Calculated properties

Calculations on NaLiGa$_2$S$_4$ (space group I$\bar{4}$, No. 82) with GGA-PBEsol yield a bulk modulus K of 41 GPa.